Relaxed structures from a DFT study of interstitial Ti in B4C (Cm)

They can include metastable forms and reference structures, such as a clean host or a free molecule. Learned potentials proposed many of the starting structures, and made any amorphous part.

A periodic cell (B96C24Ti, charge +1, net moment 3 μB), relaxed in DD-RSH-CAM:
121
Lattice="-4.8622 0 8.8409 -8.7521 -5.594 -0.0004 8.7521 -5.594 0.0004" pbc="T T T"
B 0.041 -11.147 0.029
B 4.388 -2.818 0.005
B 0.895 -9.721 0.542
B -3.5 -6.981 0.528
B 0.862 -7.014 0.514
B 5.303 -6.98 0.542
B -3.548 -4.273 0.505
B 5.252 -4.252 0.535
B 0.889 -4.168 0.512
B 0.977 -1.405 0.557
B -1.993 -7.498 1.344
B 2.375 -6.488 1.331
B 2.385 -4.693 1.341
B -2.025 -3.628 1.327
B -1.989 -9.292 1.352
B -4.928 -7.492 1.442
B 3.802 -7.481 1.42
B -6.326 -6.484 1.373
B -0.583 -6.484 1.422
B -6.353 -4.682 1.354
B -0.582 -4.652 1.411
B -4.951 -3.71 1.432
B 3.811 -3.709 1.443
B -0.532 -10.221 1.464
B -0.527 -0.788 1.636
B -2 -1.719 1.716
B 0.982 -9.734 2.284
B -7.744 -6.994 2.322
B -3.418 -6.976 2.276
B 0.938 -6.997 2.255
B 5.248 -6.958 2.344
B -3.409 -4.224 2.256
B 0.942 -4.155 2.265
B 5.326 -4.221 2.281
B -2.549 -8.396 2.798
B -6.88 -5.575 2.808
B 1.809 -5.583 2.78
B -4.346 -8.397 2.918
B 0.014 -5.582 2.897
B -4.382 -2.817 2.899
B -2.604 -2.801 2.864
B -8.668 -5.551 2.974
C 1.081 -8.363 3.071
C -3.268 -5.592 3.079
C 5.438 -5.566 3.137
C 1.08 -2.789 3.108
B -0.262 -8.384 3.562
B -4.607 -5.624 3.559
B 4.091 -5.571 3.588
B -0.267 -2.817 3.597
C -1.598 -8.406 4.083
C -5.942 -5.625 4.076
C 2.745 -5.6 4.07
C -1.61 -2.823 4.107
C -5.075 -8.407 4.405
B 1.951 -8.402 4.368
C -9.443 -5.596 4.417
B -2.419 -5.609 4.408
C -0.699 -5.601 4.393
C -5.091 -2.821 4.354
B 1.949 -2.816 4.429
B -2.421 -0.009 4.428
B -5.932 -6.974 4.949
B -1.557 -7.044 4.936
B 2.81 -6.969 4.899
B -5.914 -4.259 4.889
B -1.55 -1.452 4.95
B -1.558 -9.76 4.952
B 2.814 -4.254 4.952
B -1.55 -4.181 4.955
B -0.057 -6.509 5.75
B -4.416 -3.732 5.71
B -4.417 -1.917 5.697
B -4.426 -9.314 5.773
B -4.428 -7.514 5.765
B 1.359 -7.503 5.781
B -8.801 -6.514 5.772
B -3.004 -6.516 5.841
B -8.809 -4.722 5.754
B -2.995 -4.707 5.835
B -0.048 -4.716 5.768
B -7.382 -3.759 5.757
B -2.996 -0.922 5.847
B -2.997 -10.295 5.859
B -7.376 -7.501 5.857
B 1.373 -3.723 5.862
B 2.896 -6.988 6.611
B -5.853 -4.269 6.623
B -1.483 -9.776 6.697
B -5.865 -6.99 6.696
B -1.492 -7.03 6.682
B -1.485 -4.191 6.696
B 2.89 -4.247 6.704
B -1.482 -1.439 6.697
B -4.922 -2.853 7.098
B -4.992 -8.41 7.218
B -9.359 -5.61 7.216
B -0.62 -5.614 7.215
B -6.938 -2.931 7.167
B -6.787 -8.412 7.334
B -11.15 -5.601 7.332
B -2.414 -5.606 7.316
C -1.394 -8.401 7.503
C -5.742 -5.602 7.496
C 3.02 -5.635 7.533
C -1.33 -2.818 7.518
B -2.735 -8.378 7.973
B -7.085 -5.626 7.992
B 1.652 -5.63 8.033
B -2.673 -2.782 7.968
C -4.057 -8.38 8.513
C -8.423 -5.635 8.51
C 0.301 -5.609 8.515
C -4.01 -2.798 8.483
C -7.677 -2.973 8.64
C -7.503 -8.407 8.824
B -0.536 -8.413 8.824
C -11.857 -5.575 8.831
B -4.874 -5.584 8.823
C -3.135 -5.592 8.805
Ti -5.928 -1.928 8.768

A periodic cell (B96C24Ti, charge +1, net moment 1 μB), relaxed in DD-RSH-CAM with forces of up to 0.22 eV/Å left:
121
Lattice="-4.8622 0 8.8409 -8.7521 -5.594 -0.0004 8.7521 -5.594 0.0004" pbc="T T T"
B -8.708 -5.559 0.041
B 4.386 -2.82 0.008
B 0.89 -9.717 0.547
B -3.501 -6.984 0.529
B 0.864 -7.01 0.516
B 5.347 -6.984 0.531
B -3.553 -4.268 0.496
B 5.251 -4.254 0.536
B 0.892 -4.167 0.513
B 0.971 -1.394 0.573
B -1.99 -7.502 1.342
B 2.386 -6.482 1.328
B 2.386 -4.689 1.343
B -2.009 -3.603 1.322
B -1.991 -9.299 1.353
B -4.925 -7.494 1.444
B 3.825 -7.467 1.409
B -6.32 -6.485 1.377
B -0.581 -6.483 1.424
B -6.347 -4.68 1.356
B -0.579 -4.65 1.412
B -4.939 -3.701 1.425
B 3.812 -3.709 1.447
B -0.53 -10.23 1.467
B -0.507 -0.798 1.645
B -1.98 -1.712 1.693
B -3.383 -4.212 2.241
B 0.986 -9.736 2.29
B -7.734 -6.995 2.325
B -3.414 -6.975 2.276
B 0.944 -6.994 2.253
B 0.944 -4.153 2.266
B 5.326 -4.222 2.285
B 5.266 -6.953 2.357
B -2.545 -8.398 2.798
B -6.874 -5.573 2.812
B 1.81 -5.581 2.78
B -4.344 -8.396 2.922
B 0.014 -5.58 2.898
B -4.362 -2.803 2.901
B -2.597 -2.78 2.874
B -8.662 -5.548 2.984
C 1.085 -8.362 3.065
C -3.257 -5.585 3.068
C 5.433 -5.561 3.146
C 1.079 -2.789 3.111
B -0.258 -8.38 3.565
B -4.593 -5.622 3.552
B 4.088 -5.571 3.592
B -0.27 -2.813 3.596
C -1.596 -8.407 4.084
C -5.929 -5.626 4.075
C 2.741 -5.599 4.074
C -1.608 -2.822 4.116
C -5.075 -8.411 4.41
B -11.175 -5.6 4.431
C -9.444 -5.596 4.422
B -2.42 -5.608 4.405
C -0.7 -5.601 4.394
B -6.796 -2.814 4.358
C -5.076 -2.819 4.357
B 1.947 -2.817 4.434
B -1.559 -7.045 4.937
B 2.797 -6.966 4.903
B -5.908 -4.256 4.88
B -1.56 -9.76 4.954
B -5.931 -6.976 4.951
B 2.812 -4.256 4.958
B -1.552 -4.18 4.956
B -1.549 -1.451 4.952
B -7.383 -3.771 5.726
B -4.419 -3.735 5.71
B -4.416 -1.914 5.695
B -4.426 -9.316 5.78
B -4.43 -7.515 5.768
B 1.357 -7.507 5.772
B -8.802 -6.516 5.775
B -3.007 -6.517 5.84
B -0.06 -6.51 5.752
B -8.811 -4.726 5.75
B -2.998 -4.708 5.834
B -0.051 -4.717 5.77
B -2.996 -0.921 5.846
B -2.997 -10.297 5.862
B -7.377 -7.501 5.859
B 1.371 -3.726 5.867
B 2.896 -6.996 6.609
B -5.852 -4.261 6.626
B -1.484 -9.778 6.699
B -5.867 -6.987 6.699
B -1.497 -7.032 6.683
B -1.49 -4.192 6.696
B 2.89 -4.248 6.714
B -1.484 -1.44 6.698
B -4.92 -2.836 7.096
B -4.994 -8.408 7.224
B -9.36 -5.612 7.219
B -0.628 -5.615 7.216
B -6.998 -2.968 7.152
B -6.788 -8.411 7.339
B -11.153 -5.603 7.332
B -2.418 -5.605 7.315
C -1.408 -8.404 7.5
C 3.013 -5.653 7.547
C -5.748 -5.596 7.499
C -1.335 -2.819 7.521
B -2.745 -8.379 7.973
B -7.091 -5.616 8.003
B 1.632 -5.638 8.012
B -2.682 -2.771 7.962
C -4.063 -8.378 8.52
C -8.431 -5.641 8.513
C 0.293 -5.603 8.511
C -7.699 -3.003 8.547
C -4.017 -2.784 8.491
C -7.505 -8.409 8.826
B -0.544 -8.413 8.82
C -11.858 -5.577 8.836
B -4.876 -5.582 8.824
C -3.136 -5.59 8.804
Ti -5.978 -1.983 8.779

A periodic cell (B96C24Ti, charge +1, net moment 1 μB), relaxed in HSE06:
121
Lattice="-4.8622 0 8.8409 -8.7521 -5.594 -0.0004 8.7521 -5.594 0.0004" pbc="T T T"
B -0.003 -0.003 0.012
B 0.868 -9.755 0.53
B -3.509 -6.957 0.521
B 0.886 -7.034 0.466
B -3.504 -4.233 0.518
B 0.883 -4.154 0.467
B 0.871 -1.435 0.528
B 5.259 -6.969 0.559
B 5.264 -4.221 0.557
B -2.005 -7.493 1.321
B -6.374 -6.498 1.35
B -0.575 -6.531 1.299
B 2.382 -6.507 1.29
B -6.375 -4.696 1.348
B -0.576 -4.658 1.298
B 2.382 -4.685 1.288
B -2.004 -3.698 1.322
B -0.573 -10.278 1.439
B -1.989 -9.28 1.358
B -4.948 -7.492 1.425
B 3.81 -7.489 1.425
B -4.947 -3.699 1.427
B 3.812 -3.699 1.429
B -1.99 -1.912 1.356
B -0.572 -0.91 1.442
B 0.932 -7.004 2.216
B 0.929 -4.183 2.218
B -3.416 -9.799 2.286
B 0.94 -9.76 2.276
B -3.444 -6.967 2.263
B -3.442 -4.22 2.261
B -3.418 -1.389 2.288
B 0.941 -1.428 2.274
B -0.219 -5.593 2.661
B 1.911 -5.592 2.673
B -2.548 -8.369 2.804
B -6.951 -5.594 2.796
B -2.549 -2.817 2.804
B -4.35 -8.389 2.902
B -8.734 -5.596 2.912
B -4.352 -2.801 2.901
C 1.065 -8.361 3.087
C -3.423 -5.593 3.06
C 5.516 -5.594 3.088
C 1.062 -2.828 3.09
B -4.752 -5.591 3.539
B 4.176 -5.593 3.526
B -0.283 -8.41 3.567
B -0.286 -2.775 3.566
C -1.024 -5.593 3.966
C 2.851 -5.595 4.043
C -1.602 -8.386 4.101
C -6.048 -5.594 4.114
C -1.605 -2.801 4.102
C -5.08 -8.384 4.391
B 1.933 -8.384 4.421
B -11.153 -5.597 4.425
C -9.437 -5.593 4.409
B -2.527 -5.596 4.353
C -5.08 -2.8 4.391
B 1.933 -2.807 4.422
Ti 0.86 -5.606 4.602
B -5.942 -6.963 4.947
B -1.436 -6.962 4.904
B 2.875 -6.972 4.948
B -5.939 -4.225 4.944
B -1.442 -4.225 4.908
B 2.88 -4.215 4.946
B -1.547 -9.748 4.955
B -1.544 -1.441 4.954
B -4.395 -9.286 5.773
B -4.412 -7.491 5.755
B -8.794 -6.496 5.774
B -2.987 -6.493 5.835
B -8.795 -4.694 5.772
B -2.987 -4.694 5.832
B -4.411 -3.7 5.755
B -4.396 -1.903 5.773
B -2.983 -10.282 5.854
B -7.37 -7.488 5.858
B 1.42 -7.498 5.946
B -7.369 -3.698 5.859
B 1.418 -3.687 5.948
B -2.982 -0.903 5.857
B -0.038 -6.562 6.101
B -0.038 -4.621 6.093
B -5.812 -9.811 6.711
B -1.478 -9.769 6.7
B -5.851 -6.972 6.683
B -1.501 -7.015 6.73
B -5.85 -4.214 6.68
B -1.499 -4.168 6.731
B -5.814 -1.375 6.715
B -1.475 -1.417 6.697
B -4.956 -8.383 7.207
B -9.354 -5.592 7.216
B -4.957 -2.802 7.206
B -11.154 -5.595 7.332
B -2.443 -5.593 7.315
B -6.743 -8.386 7.353
B -0.672 -5.591 7.383
B -6.744 -2.803 7.353
C -1.35 -8.405 7.527
C -5.74 -5.593 7.472
C 3.01 -5.592 7.532
C -1.354 -2.778 7.53
B -2.689 -8.419 7.991
B -7.075 -5.593 7.988
B 1.665 -5.594 8.045
B -2.694 -2.768 7.991
C -4.027 -8.407 8.492
C -8.411 -5.595 8.506
C -4.03 -2.782 8.492
C 0.338 -5.595 8.598
B -9.229 -8.395 8.838
C -7.503 -8.392 8.825
C -11.886 -5.593 8.826
B -4.851 -5.597 8.762
C -3.154 -5.592 8.769
B -9.229 -2.799 8.838
C -7.504 -2.793 8.825

A periodic cell (B96C24Ti, charge +3, net moment 1 μB), relaxed in r2SCAN with forces of up to 0.38 eV/Å left:
121
Lattice="-4.8622 0 8.8409 -8.7521 -5.594 -0.0004 8.7521 -5.594 0.0004" pbc="T T T"
B 4.373 -8.387 -0.001
B 0.805 -4.237 0.437
B 0.807 -1.347 0.442
B 0.853 -9.713 0.505
B 0.856 -7.058 0.502
B 5.245 -6.951 0.528
B -3.421 -6.932 0.508
B -3.506 -4.226 0.529
B 5.332 -4.247 0.507
B -1.959 -9.274 1.346
B -1.958 -7.5 1.344
B -6.358 -6.311 1.314
B 2.397 -4.87 1.304
B -2 -3.694 1.344
Ti 2.153 -2.79 1.258
B -2 -1.893 1.342
B -0.569 -10.242 1.429
B 3.816 -7.489 1.438
B -4.798 -7.354 1.441
B 2.368 -6.569 1.352
B -0.568 -6.528 1.429
B -0.607 -4.715 1.415
B -6.385 -4.611 1.352
B 3.955 -3.819 1.44
B -4.938 -3.685 1.44
B -0.607 -0.866 1.42
B -3.363 -9.831 2.285
B 0.92 -9.726 2.28
B 0.922 -7.042 2.276
B 5.323 -6.964 2.281
B -7.866 -6.932 2.29
B -3.363 -6.94 2.288
B -3.429 -4.211 2.28
B 0.883 -4.241 2.287
B -2.529 -8.385 2.803
B 1.806 -5.647 2.801
B -6.947 -5.527 2.806
B -2.553 -2.791 2.796
B -4.325 -8.384 2.92
B -8.761 -5.557 2.912
B -0.009 -5.619 2.91
B -4.352 -2.791 2.915
C 1.053 -8.384 3.115
C -3.298 -5.581 3.11
C 5.457 -5.595 3.11
C 1.067 -2.79 3.072
B -0.28 -8.384 3.614
B -4.641 -5.559 3.597
B 4.111 -5.617 3.592
B -0.288 -2.793 3.563
C -1.621 -8.386 4.103
C -5.993 -5.578 4.071
C 2.759 -5.597 4.068
C -1.609 -2.79 4.095
B -6.805 -8.386 4.417
C -5.074 -8.385 4.385
B 1.933 -8.385 4.423
C -9.469 -5.588 4.406
B -2.438 -5.581 4.43
C -0.718 -5.588 4.403
C -5.088 -2.789 4.396
B -2.438 -0.005 4.433
B -5.945 -6.941 4.929
B 2.801 -6.949 4.944
B -5.95 -4.225 4.943
B 2.81 -4.237 4.927
B -1.577 -9.749 4.957
B -1.575 -7.024 4.953
B -1.565 -4.151 4.954
B -1.563 -1.434 4.954
B -4.436 -9.292 5.753
B -7.393 -7.477 5.838
B -4.435 -7.486 5.75
B -8.809 -6.492 5.768
B -0.063 -6.49 5.769
B -8.814 -4.692 5.769
B -0.059 -4.688 5.766
B -4.449 -3.693 5.762
B 1.36 -3.702 5.838
B -4.449 -1.894 5.759
B -3.015 -10.273 5.858
B 1.357 -7.473 5.854
B -3.017 -6.498 5.856
B -3.019 -4.67 5.866
B -7.395 -3.7 5.855
B -3.017 -0.915 5.872
B -1.492 -9.751 6.696
B -5.876 -6.967 6.672
B -1.493 -7.02 6.693
B 2.869 -6.955 6.688
B -5.884 -4.22 6.687
B -1.503 -4.175 6.712
B 2.877 -4.213 6.669
B -1.502 -1.409 6.713
B -5 -8.387 7.189
B -9.377 -5.583 7.224
B -0.625 -5.594 7.222
B -5.039 -2.791 7.199
B -6.783 -8.388 7.302
B -11.171 -5.558 7.327
B -2.42 -5.62 7.322
B -6.81 -2.791 7.327
C -1.358 -8.385 7.524
C -5.746 -5.602 7.494
C 3.008 -5.576 7.497
C -1.322 -2.794 7.561
B -2.741 -2.776 7.67
B -2.71 -8.386 7.965
B -7.091 -5.566 7.957
B 1.662 -5.61 7.956
C -4.025 -2.787 8.436
C -4.053 -8.386 8.474
C -8.414 -5.577 8.501
C 0.337 -5.598 8.499
B -4.913 -11.131 8.823
B -9.184 -8.386 8.84
C -7.469 -8.385 8.812
C -3.158 -5.662 8.785
B -4.912 -5.642 8.819
C -11.908 -5.513 8.791
C -7.516 -2.791 8.817

A periodic cell (B96C24Ti, charge +3, net moment 1 μB), relaxed in r2SCAN with forces of up to 0.39 eV/Å left:
121
Lattice="-4.8622 0 8.8409 -8.7521 -5.594 -0.0004 8.7521 -5.594 0.0004" pbc="T T T"
B -0.003 -0.006 -0.001
B -3.575 -7.047 0.437
B -3.565 -4.157 0.441
B 0.869 -9.758 0.529
B 0.956 -7.056 0.508
B 5.232 -6.928 0.505
B 5.23 -4.273 0.502
B 0.955 -4.147 0.507
B 0.871 -1.44 0.528
B -2.009 -9.375 1.35
B -1.981 -7.676 1.305
B -6.377 -6.5 1.344
B 2.417 -6.49 1.346
Ti -2.223 -5.597 1.258
B -6.376 -4.7 1.342
B 2.419 -4.715 1.344
B -1.98 -3.522 1.313
B -0.561 -10.295 1.438
B -4.985 -7.523 1.414
B 3.809 -7.455 1.429
B -0.421 -6.629 1.441
B -0.422 -4.57 1.44
B -4.981 -3.674 1.42
B 3.807 -3.741 1.43
B -2.007 -1.823 1.354
B -0.561 -0.898 1.441
B 0.947 -9.771 2.28
B -3.492 -7.047 2.284
B 1.013 -7.046 2.286
B 5.297 -6.939 2.28
B 5.297 -4.255 2.276
B 1.013 -4.154 2.288
B -3.49 -4.144 2.292
B 0.947 -1.424 2.28
B -2.571 -8.453 2.801
B -6.929 -5.597 2.795
B 1.847 -5.6 2.803
B -2.57 -2.739 2.806
B -4.386 -8.425 2.909
B -8.728 -5.598 2.915
B 0.051 -5.601 2.921
B -4.384 -2.769 2.913
C 1.08 -8.402 3.111
C -3.309 -5.598 3.072
C 5.429 -5.597 3.115
C 1.079 -2.794 3.109
B -0.266 -8.425 3.595
B -4.664 -5.598 3.563
B 4.096 -5.597 3.614
B -0.264 -2.772 3.595
C -1.618 -8.406 4.068
C -5.985 -5.599 4.095
C 2.755 -5.598 4.103
C -1.616 -2.792 4.071
C -5.093 -8.397 4.403
C -9.464 -5.599 4.396
B -2.429 -5.6 4.417
C -0.698 -5.599 4.385
B -6.814 -2.814 4.433
C -5.094 -2.803 4.405
B 1.939 -2.797 4.43
B -2.443 -0.007 4.422
B -1.575 -9.758 4.944
B -1.567 -7.045 4.927
B -1.568 -4.155 4.928
B -1.575 -1.44 4.943
B -5.939 -6.96 4.952
B 2.799 -6.963 4.955
B -5.941 -4.242 4.955
B 2.801 -4.238 4.955
B -4.438 -9.297 5.769
B -4.433 -7.496 5.765
B -8.826 -6.501 5.76
B -3.016 -6.507 5.839
B -0.06 -6.504 5.752
B -8.825 -4.702 5.76
B -3.017 -4.689 5.836
B -0.059 -4.698 5.751
B -4.435 -3.706 5.769
B -4.439 -1.906 5.769
B -3.018 -10.282 5.854
B -7.394 -7.475 5.866
B 1.36 -7.486 5.855
B -7.394 -3.72 5.872
B 1.36 -3.711 5.859
B -3.02 -0.916 5.855
B -1.507 -9.764 6.689
B -5.877 -6.981 6.712
B -1.499 -7.02 6.67
B 2.882 -6.965 6.696
B -5.88 -4.215 6.713
B -1.5 -4.179 6.671
B 2.885 -4.234 6.695
B -1.507 -1.435 6.686
B -5 -8.401 7.222
B -9.415 -5.6 7.198
B -0.624 -5.599 7.189
B -5.002 -2.796 7.225
B -6.793 -8.428 7.324
B -11.186 -5.601 7.326
B -2.407 -5.6 7.303
B -6.797 -2.772 7.325
C -1.368 -8.383 7.496
C 3.018 -5.6 7.524
C -1.37 -2.815 7.494
C -5.698 -5.598 7.561
B -7.117 -5.616 7.67
B -2.714 -8.418 7.956
B 1.666 -5.6 7.965
B -2.715 -2.78 7.956
C -8.401 -5.604 8.436
C -4.038 -8.407 8.498
C 0.323 -5.601 8.474
C -4.039 -2.792 8.501
C -7.535 -8.472 8.786
B -0.535 -8.347 8.822
C -11.892 -5.598 8.817
B -4.808 -5.602 8.84
C -3.093 -5.601 8.812
B -0.537 -2.858 8.819
C -7.531 -2.729 8.79
